According to r²SCAN, NaBaAs (space group F$\bar{4}$3m, No. 216) (on the lattice of NaBaSb) has a mean nearest-neighbor separation of 3.430 Å and an average of the 8 shortest interatomic distances from the As site of 3.430 Å.

According to r²SCAN, Al$_{5}$B$_{2}$P$_{2}$Sb$_{5}$ (space group R3m, No. 160) (on the lattice of Al5B2P2As5) has a mean nearest-neighbor separation of 2.301 Å and a mean radius of the first coordination shell around the antimony site of 2.380 Å.

At the r2SCAN+D3(BJ) level, SnVS4 (space group R3m) (on the lattice of SnMoS4) shows a mean nearest-neighbor separation of 2.479 Å and an average of the 6 shortest interatomic distances from the V site of 2.420 Å.

At the r²SCAN level, GaAl$_{2}$As$_{3}$ (space group Cmc2$_{1}$, No. 36) (on the lattice of GaAl2P3) shows a mean nearest-neighbor separation of 2.367 Å and an average of the 4 shortest interatomic distances from the As site of 2.369 Å.

At the r²SCAN level, SrMgAu$_{2}$Si$_{2}$ (space group P$\bar{3}$m1, No. 164) (on the lattice of SrMgCu2Si2) shows a mean nearest-neighbor separation of 2.598 Å and an average of the 7 shortest interatomic distances from the Au site of 2.647 Å.

According to r²SCAN, SrGaAlS$_{4}$ (space group P4/nbm, No. 125) (on the lattice of BaGaAlS4) has a mean nearest-neighbor separation of 2.414 Å and an average of the 8 shortest interatomic distances from the Sr site of 3.283 Å.

According to r²SCAN, SnGe3Si6 (space group R3m) (+2.4% biaxial strain in the (0001) plane, other dimensions held) has a mean nearest-neighbor separation of 2.419 Å, a shortest center-to-vertex distance in the Si coordination polyhedron of 2.361 Å and a longest Si–X distance (X = first-shell neighbor) of 2.542 Å.

According to r²SCAN, Hf3TaCN3 (space group Pm-3m) (on the lattice of Hf3ZrCN3) has a mean nearest-neighbor separation of 2.280 Å and an average of the 6 shortest interatomic distances from the Ta site of 2.280 Å.

At the r²SCAN level, PbO$_{2}$ (space group C2/m, No. 12) (+3% uniaxial strain along [010], other dimensions held) shows a mean nearest-neighbor separation of 2.165 Å, a shortest center-to-vertex distance in the Pb coordination polyhedron of 2.140 Å and a longest Pb–X distance (X = first-shell neighbor) of 2.223 Å.

At the r²SCAN level, In$_{4}$GaAs$_{2}$Bi$_{3}$ (space group R3m, No. 160) (on the lattice of In4GaAs2Sb3) shows a mean nearest-neighbor separation of 2.682 Å and an average of the 4 shortest interatomic distances from the Bi site of 2.782 Å.

According to r2SCAN+D3(BJ), WReS3Te (space group P3m1) (+1.12% shear strain between [0001] and [1-100]) has a mean nearest-neighbor separation of 2.452 Å, a shortest center-to-vertex distance in the S coordination polyhedron of 2.346 Å and a longest S–X distance (X = first-shell neighbor) of 2.412 Å.

At the GGA-PBEsol level, FeB2 (space group Pmmn) (on the lattice of RuB2) shows a mean nearest-neighbor separation of 1.943 Å and an average of the 8 shortest interatomic distances from the Fe site of 2.175 Å.

At the r²SCAN level, Ru$_{2}$PtNi (space group Cmmm, No. 65) (+2.4% biaxial strain in the (100) plane, other dimensions held) shows a mean nearest-neighbor separation of 2.627 Å, a shortest center-to-vertex distance in the Pt coordination polyhedron of 2.627 Å and a longest Pt–X distance (X = first-shell neighbor) of 2.722 Å.

According to r²SCAN, NbO (space group P4/nmm, No. 129) (on the lattice of VO) has a mean nearest-neighbor separation of 2.065 Å and an average of the 6 shortest interatomic distances from the Nb site of 2.112 Å.

According to r²SCAN, ordered In$_{0.2}$Ga$_{0.8}$As$_{0.4}$Sb$_{0.6}$ (space group R3m, No. 160) (+1.5% uniaxial strain along [0001], other dimensions held) has a mean nearest-neighbor separation of 2.576 Å, a shortest center-to-vertex distance in the In coordination polyhedron of 2.640 Å and a longest In–X distance (X = first-shell neighbor) of 2.867 Å.

At the r²SCAN level, delafossite CuAlO$_{2}$ (space group R$\bar{3}$m, No. 166) (+1.6% uniaxial strain along [11-20], other dimensions held) shows a mean nearest-neighbor separation of 1.873 Å, a shortest center-to-vertex distance in the O coordination polyhedron of 1.864 Å and a longest O–X distance (X = first-shell neighbor) of 1.920 Å.